Within PET-MAD-S 1.6 (machine-learned potential), SiGe (P2/c) (+4.5% biaxial strain in the (001) plane, other dimensions held) is found to have an energy relative to the unstrained cell of 38.01 meV/atom and a mean in-plane stress, positive in tension of 7.172 GPa.
Within PET-OMat-S+D3(BJ) (machine-learned potential), HfZrO$_4$ (P$\bar{4}$m2) (+3% uniaxial strain along [110]) is found to have an energy relative to the unstrained cell of 12.93 meV/atom and a uniaxial stress, positive in tension of 12.28 GPa.
Within MACE-MPA-0 (machine-learned potential), KF (Fm-3m) (+0.8% biaxial strain in the (001) plane) is found to have an energy relative to the unstrained cell of 0.542 meV/atom and a mean in-plane stress, positive in tension of 0.535 GPa.
Li4TaBiNb2O12 (R3) (-3% uniaxial strain along [0001]) was studied in rev-vdW-DF2 (remark: doubtful: it includes the strain energy of another functional's geometry), where its energy relative to the unstrained cell equals 9.100 meV/atom.
Within PET-MAD-S 1.6 (machine-learned potential), TaNbW$_2$ (P2/m) (-3% uniaxial strain along [100]) is found to have an energy relative to the unstrained cell of 10.98 meV/atom and a uniaxial stress, positive in tension of -7.272 GPa.
CuZr$_2$ (C2/m) (-2.4% biaxial strain in the (010) plane) was studied in PET-OMAD-S (machine-learned potential), where its energy relative to the unstrained cell equals 9.399 meV/atom and its mean in-plane stress, positive in tension equals -3.367 GPa.
Hf$_2$ZrNbO$_8$ (Pmm2) (-1.5% biaxial strain in the (001) plane) was studied in DFT (PBE), where its energy relative to the unstrained cell equals 9.337 meV/atom and its mean in-plane stress, positive in tension equals -8.772 GPa.
Si$_2$CGe (I$\bar{4}$2d) (+2% biaxial strain in the (001) plane, other dimensions held) was studied in DFT (PBEsol), where its energy relative to the unstrained cell equals 10.90 meV/atom and its mean in-plane stress, positive in tension equals 5.702 GPa.
A sheet of CrTaSe4 (+1.6% uniaxial strain along a shortest lattice vector) was studied in MACE-MPA-0 (machine-learned potential), where its energy relative to the unstrained cell equals 1.649 meV/atom and its uniaxial stress, positive in tension equals 0.904 N/m.
Within PET-MAD-S 1.6+D3(BJ) (machine-learned potential), In2PAs (P-4m2) (+1.6% biaxial strain in the (110) plane) is found to have an energy relative to the unstrained cell of 2.943 meV/atom and a mean in-plane stress, positive in tension of 1.113 GPa.
Within DFT (PBEsol), PbZn$_3$Se$_2$Te$_2$ (Cm) (+1.2% biaxial strain in the (010) plane) is found to have an energy relative to the unstrained cell of 1.557 meV/atom and a mean in-plane stress, positive in tension of 0.822 GPa.
Ba3SrO4 (Pm-3m) (+2.25% shear strain between [110] and [001]) was studied in RPBE, where its energy relative to the unstrained cell equals 1.405 meV/atom and its shear stress equals 0.927 GPa.
Within PET-OMAD-S (machine-learned potential), Hf$_2$ZrTiN$_4$ (P2/m) (-1% biaxial strain in the (001) plane) is found to have an energy relative to the unstrained cell of 2.762 meV/atom and a mean in-plane stress, positive in tension of -4.068 GPa.
Within MACE-MPA-0 (machine-learned potential), MoIrGe$_2$ (P2$_1$) (-1.6% biaxial strain in the (001) plane) is found to have an energy relative to the unstrained cell of 4.521 meV/atom and a mean in-plane stress, positive in tension of -3.012 GPa.
wurtzite CdTe (+1.5% shear strain between [0001] and [1-100]) was studied in Stillinger-Weber (force field), where its energy relative to the unstrained cell equals 0.342 meV/atom and its shear stress equals 0.212 GPa.
GdRu2 (Fd-3m) (-2.4% biaxial strain in the (001) plane) was studied in PET-OMat-S (machine-learned potential), where its energy relative to the unstrained cell equals 2.001 meV/atom and its mean in-plane stress, positive in tension equals -0.890 GPa.
PdNiGe$_2$ (P2$_1$/m) (+4.5% biaxial strain in the (010) plane) was studied in PET-OMAD-S (machine-learned potential), where its energy relative to the unstrained cell equals 15.82 meV/atom and its mean in-plane stress, positive in tension equals 3.840 GPa.
Within DFT-LDA, orthorhombic NiSi (Pnma) (-3% biaxial strain in the (010) plane) is found to have an energy relative to the unstrained cell of 13.48 meV/atom and a mean in-plane stress, positive in tension of -6.300 GPa.
Within MACE-MPA-0 (machine-learned potential), In4S2SeTe (Pm, No. 6) (-0.75% biaxial strain parallel to (001)) (remark: doubtful: it relaxed to a cell whose proportions differ from the given one's by over 8%) is found to have an energy relative to the unstrained cell of 0.385 meV/atom and a mean in-plane stress, positive in tension of -0.290 GPa.
Within DFT (PBEsol), Al2CS (R3m) (-3% biaxial strain in the (0001) plane, other dimensions held) is found to have an energy relative to the unstrained cell of 27.32 meV/atom and a mean in-plane stress, positive in tension of -10.00 GPa.
Within PET-OMat-S (machine-learned potential), Hf3TiNb2N6 (C2/m) (+3% uniaxial strain along [001]) is found to have an energy relative to the unstrained cell of 8.813 meV/atom and a uniaxial stress, positive in tension of 8.374 GPa.
TaNO (C2/m) (-0.8% uniaxial strain along [100]) was studied in MACE-MPA-0 (machine-learned potential), where its energy relative to the unstrained cell equals 0.639 meV/atom and its uniaxial stress, positive in tension equals -1.857 GPa.
Within DFT (PBEsol), In$_2$GaSb$_3$ (Imm2) (+1.6% uniaxial strain along [010]) is found to have an energy relative to the unstrained cell of 1.399 meV/atom and a uniaxial stress, positive in tension of 1.004 GPa.
GaAl2As3 (Imm2) (-3.6% uniaxial strain along [100], other dimensions held) was studied in GFN1-xTB (tight binding), where its energy relative to the unstrained cell equals 10.61 meV/atom and its uniaxial stress, positive in tension equals -4.385 GPa.